Simulation summary

With r²SCAN, we obtain for WTiS2Te2 (P-6m2) a DOS near EF (about ±0.2 eV) of 0.623 states/eV per atom, a spin polarization near EF of 38.23 % and a highest spin moment of any atom of 0.189 Bohr magnetons.
With WC, we obtain for δ-niobium nitride a DOS near EF (about ±0.2 eV) of 0.481 states/eV per atom.
Calculations on Ag2Au2PF (P4mm) (at 10 GPa) with r²SCAN yield a DOS near EF (about ±0.2 eV) of 0.348 states/eV per atom.
Calculations on orthorhombic BMnNb (Fmmm) with r²SCAN yield a DOS near EF (about ±0.2 eV) of 0.668 states/eV per atom, a spin polarization near EF of 7.54 % and a highest spin moment of any atom of 2.348 Bohr magnetons.